r2SCAN meta-GGA run on amorphous GaZnO_x (Ga/Zn = 5/1), O atom (neighbours Ga at 1.77 Å (which has 3 O), Ga at 1.89 Å (5 O); 2.58 Å from the defect) at an O vacancy holding one H (charge 0; as H on metal; the missing O was bonded to 3 Ga; nearest metals Ga at 1.7 Å, Ga at 1.8 Å, Ga at 2.4 Å, Ga at 3.4 Å and Ga at 3.7 Å) (remark: not checked against measurements; a learned potential made the glass; this form is never the stable one in HSE06) finished: isotropic hyperfine interaction constant of the ¹⁷O nucleus = -25.4 MHz, smallest-magnitude principal component of the oxygen-17 hyperfine interaction = -0.7 MHz, ¹⁷O hyperfine coupling Ayy (intermediate-magnitude principal value) = -1.7 MHz, ¹⁷O hyperfine tensor eigenvalue of greatest magnitude = -74.0 MHz
r²SCAN-D4//ωB97X-D3(BJ) run on gas-phase dissociative electron attachment e⁻ + Si(NH2)(OMe) → Si(OMe) + NH2⁻ (remark: not checked against measurements) finished: 0 K thermochemical limit for the reaction = 3.73 eV
r²SCAN+rVV10//rev-vdW-DF2 run on Ti(N(CH3)2)4 adsorbed on Al-terminated γ-TiAl(110) (remark: the same calculation in rev-vdW-DF2 missed its lab check; the slab's lower magnetic state isn't used) finished: adsorption energy E_ads (negative = bound) = -1.76 eV, ΔEf [Ti(s), CH4(g), NH3(g), H2(g) reference] = 4.92 eV
r²SCAN+rVV10//rev-vdW-DF2 run on reaction Mo((CH3)3CN)2(N(CH3)2)2(g) + 4 SiH2I2(g) → MoSi2(s) + 2 CH3C(CH2)CH3(g) + 2 SiI4(g) + 2 CH3NCH2(g) + 6 H2(g) + N2(g) (remark: this method missed its lab check, putting depositions too far uphill) finished: reaction energy (electronic) = 2.64 eV, reaction free energy ΔG(T = 200 °C, pi = 1 bar for each gas) = -3.02 eV, reaction free energy ΔG(T = 300 °C, pi = 1 bar for each gas) = -4.02 eV, reaction free energy ΔG(T = 400 °C, pi = 1 bar for each gas) = -5.03 eV
ωB97M-V//ωB97X-D3(BJ) run on unimolecular decomposition of PtOF2(g) to PtF2(g) and O(g) (remark: not checked against measurements) finished: bond dissociation energy at 0 K = 2.26 eV
HSE06 ΔSCF on r²SCAN geometries run on B4 ZnO, Ga-N pair (Ga_Zn–N_O), charge 0, atom: N with 1 Ga at 1.84 Å and 3 Zn at 1.94 to 1.95 Å, part of the defect (remark: such values missed their lab check) finished: ΔEB(N 1s) relative to N_O (q = -1) = 1.11 eV
PW6B95-D3(BJ)//ωB97X-D3(BJ) run on the product complex of the gas-phase ligand exchange TaCl5 + Zn(C2H5)2 → Ta(C2H5)Cl4 + Zn(C2H5)Cl, singlet (remark: not checked against measurements) finished: ΔH(298 K) relative to separated reactants = -108.7 kJ mol⁻¹
r2SCAN meta-GGA run on substitutional Cl at the O site in a-InGaZnO with In:Ga:Zn = 2:1:1, oxygen position formerly bound to four indium atoms at 2.10, 2.17, 2.19 and 2.38 Å, Fermi level at the bottom of the conduction band, relative to half a molecule each of Cl2 and O2 (remark: a learned potential made the glass; not checked against measurements; one site in one model) finished: ΔEf (charge +1) = 1.48 eV
r²SCAN-D4//ωB97X-D3(BJ) run on pre-reactive complex for HN(CH3)2 + cyclo-(NHSiH2NHSiH2) → CH3N(CH3)SiH2NHSiH2NH2 (gas phase), singlet; second reactant: a molecular model of a silazane ring of two Si; surface modeled: silicon nitride (remark: not checked against measurements; a structure keeps a stray imaginary mode) finished: ΔH(298 K) relative to separated reactants = -34.4 kJ mol⁻¹
LAK on r²SCAN geometries run on amorphous InGaZnO4, Zn atom (neighbours O at 1.94, 2.00 and 2.00 Å; H at 1.61 Å; nearest metal Ga at 2.81 Å; 1.61 Å from the defect) at an O vacancy holding one H (charge -1; as H on metal; the missing O was bonded to 1 In, 1 Ga and 1 Zn; nearest metals In at 1.6 Å, Ga at 1.7 Å, Zn at 2.5 Å, Zn at 2.7 Å and Ga at 3.7 Å) (remark: such values missed their lab check; a learned potential made the glass; metals trap two of the electrons, and in HSE06 such forms are almost never as stable as charge +1) finished: ⁶⁷Zn quadrupolar coupling constant C_Q = 17.8 MHz, quadrupolar asymmetry parameter ηQ = 0.71
HSE06 hybrid DFT run on a Ge dangling bond (backed by three Ge) with added H near the interface of GeO2 on Ge(001) (model 2), 2.3 Å into the Ge from interface 1 (remark: one site in one model; a lower structure may be missing; not checked against measurements) finished: energy gained on binding H from an interstitial site 8.6 Å deep in the Ge (positive if bound), with EF at the Ge valence-band maximum = 2.13 eV, energy released on capture of an interstitial H atom from 8.6 Å inside the Ge with the Fermi level midway between the VBM and CBM of Ge = 2.13 eV, energy released on capture of an interstitial H atom from 8.6 Å inside the Ge (EC − EF = 0 in Ge) = 1.48 eV
PBEsol on HSE06 geometries run on β-Si3N4 (space group P63/m), C-P pair (C_N–P_Si), charge +1, spin 1/2, on the N site with 3 Si at a mean 1.73 Å, about Cs symmetry, nucleus: Si with 4 N at 1.72 to 1.78 Å, 4.28 Å from the atom with the most spin, mean of 2 alike (remark: the isotropic part lacks core polarization) finished: isotropic hyperfine constant a(²⁹Si) = -2.14 MHz, ²⁹Si anisotropic HFCC A_aniso (A∥ = A_iso + 2A_aniso) = -0.44 MHz